Computed values

Calculations on a FOV(001) slab [P41212] (6.1 Å thick) with HSE yield a ⟨dNN⟩ of 1.869 Å, a separation of the film's two opposite outermost atomic planes of 4.738 Å and a shortest interatomic distance of 1.799 Å.

Calculations on a rhodium dopant on a tantalum site in LaO4Ta [Cmc21] (on 1 of 4 sublattice sites) with GGA-PBEsol (remark: doubtful) yield a largest on-site spin moment of 0.774 Bohr magnetons.

Calculations on a Cu4PdZn5(110) slab [P4/mmm] (8.3 Å thick) with HSE (remark: doubtful) yield a density of states within about 0.2 eV of the Fermi energy of 0.358 states/eV per atom.

With r²SCAN, we obtain for an iron dopant on a niobium site in C5NbSi4 [P3m1] (on 1 of 7 sublattice sites) a density of states within about 0.4 eV of the Fermi energy of 0.125 states/eV per atom, a net spin magnetisation per cell of 0.006 Bohr magnetons and a largest on-site spin moment of 2.728 Bohr magnetons.

With r2SCAN+SOC, we obtain for a fluorine dopant on a boron site in B2V [P-3m1] (on 1 of 36 sublattice sites) a substitutional energy of 2.98 eV.

With GGA-PBEsol, we obtain for Ag3FS3Te [R3m] a median energy of optical transitions of 4.145 eV.

With GGA-PBEsol, we obtain for a neutral niobium vacancy in NbPRh [Pnma] (24 atoms/cell) a density of states within about 0.4 eV of the Fermi energy of 0.515 states/eV per atom.

With r²SCAN, we obtain for HfZr3Mo2Ge4 [Amm2] a cell volume per atom of 17.7 Å3/atom.